At the r2SCAN+U shifted to the HSE06 gap level, SrUO<sub>3</sub> (strontium uranium oxide) (Pnma) shows a static refractive index n(0) of 2.00, a high-frequency dielectric constant of 4.01, an optical constant n at 589 nm of 2.07, an optical birefringence (λ → ∞) of 0.023, a birefringence Δn at 589 nm of 0.026 and a lowest photon energy with direct absorption coefficient α<sub>dir</sub> ≥ 1 μm⁻¹ of 2.87 eV.